First-principles data

According to the RPA on formation and cohesion (on r2SCAN's orbitals), Fe<sub>13</sub>Co<sub>3</sub> (P4/mmm, tetragonal) (remark: from ferromagnetic hcp Co) has a formation energy by the RPA of -0.002 eV per atom. According to r2SCAN meta-GGA, ordered CuGa<sub>0.5</sub>Al<sub>0.5</sub>S<sub>2</sub> (I-4, tetragonal) has a shear modulus of 39 GPa and a Young's modulus of 101.2 GPa. At the r2SCAN meta-GGA level, Rb2AgAs (Cmcm) shows a volume of 33.1 Å³/atom. At the r2SCAN meta-GGA level, Th<sub>2</sub>Ni<sub>2</sub>Pd (P4/mbm, tetragonal) shows an energy of formation of -0.57 eV/atom. At the r2SCAN meta-GGA level, the (110) face of Ti<sub>3</sub>Ge (I-4, tetragonal) shows a work function of 3.74 eV. At the r2SCAN meta-GGA level, Ti<sub>6</sub>Sn<sub>2</sub>N (P-3m1, trigonal) shows a bulk modulus of 131 GPa. According to r2SCAN+U, Mn<sub>2</sub>FeSbO<sub>6</sub> (R3, rhombohedral) has a density of 5.58 g/cm³ and an energy above competing phases of -17 meV/atom. Experiment gives Mn2FeSbO6 (ilmenite type, R-3) a density of 5.63 g/cm³. At the r2SCAN meta-GGA level, the (10-11) face of CaNi<sub>3</sub> (R-3m, rhombohedral) shows a work function of 2.87 eV.